Simulation summary

SrMg3 [Fm-3m] was studied in DFT (r2SCAN), where its Re(ε) at 633 nm equals -12 and its imaginary part of the dielectric function at 633 nm equals 21.